- orthorhombic NaZnWN3 (Cmme): r2SCAN volumetric mass density 5.48 g/cm³, energy above the convex hull of competing phases 125 meV atom⁻¹, atomisation energy per atom 4.54 eV per atom
- tetragonal CaRe2O8 (calcium perrhenate) (P4/nnc): HSE06 calculated band gap 5.56 eV